Computed values

ordered In$_{0.5}$Al$_{0.5}$P [P$\bar{4}$m2], Ni$_\text{In}$ by HSE06 => nearest-neighbour Ni–P distance, charge state 0 2.32 Å, displacement of Ni from the lattice site in charge state 0 0.02 Å, nearest-neighbour Ni–P distance, charge state -1 2.35 Å, displacement of Ni from the lattice site in charge state -1 0.09 Å, nearest-neighbour Ni–P distance, charge state -2 2.33 Å, displacement of Ni from the lattice site in charge state -2 0.02 Å